- BaSrSeTe (R3m): DFT-PBEsol (remark: without LO-TO splitting) ω_max(Γ) 141 cm⁻¹
- BaMgAl3 (I-4m2, No. 119), +2% uniaxial strain along [100]: DFT-PBEsol (remark: without LO-TO splitting) ω_max(Γ) 320 cm⁻¹
- MgIn2GeN4 (I-42m, No. 121): PET-OMAD-S (machine-learned potential) (remark: without LO-TO splitting) ω_max(Γ) 666 cm⁻¹
- K2Na2OSe (P4mm, No. 99), +1.6% biaxial strain in the (100) plane: DFT-PBEsol (remark: without LO-TO splitting) ω_max(Γ) 246 cm⁻¹
- Sn2Si3 (Imm2, No. 44), at 3 GPa: DFT-r2SCAN (remark: without LO-TO splitting) ω_max(Γ) 461 cm⁻¹
- Pb4P2IBr (P2/m, No. 10), on the lattice of Ba4P2IBr: DFT-PBEsol (remark: without LO-TO splitting) ω_max(Γ) 174 cm⁻¹
- In5N2P2Sb (R3m): DFT-PBEsol (remark: without LO-TO splitting) ω_max(Γ) 515 cm⁻¹
- SnBr2 (tin dibromide) (C2/m, No. 12): DFT (LDA) (remark: without LO-TO splitting) ω_max(Γ) 160 cm⁻¹
- Cs2Cd3Zr2S8 (P-1, No. 2): DFT-r2SCAN (remark: without LO-TO splitting) ω_max(Γ) 394 cm⁻¹
- CsCuF5 (Immm): PET-MAD-S 1.6 (machine-learned potential) (remark: without LO-TO splitting) ω_max(Γ) 671 cm⁻¹
- MgCd2Zn3Se6 (Pmm2, No. 25): DFT-PBEsol (remark: without LO-TO splitting) ω_max(Γ) 323 cm⁻¹
- IrPt2Ag (Pmmm, No. 47): DFT-PBEsol (remark: without LO-TO splitting) ω_max(Γ) 195 cm⁻¹